DFT results

At the PET-OMAD-S (machine-learned potential) level, AgCdICl2 (space group Cm) (remark: doubtful: the cell and its end members may not have kept one structure) shows an energy of mixing from AgCdCl3 and AgCdI3 in the C2/m structure of 0.426 meV/atom.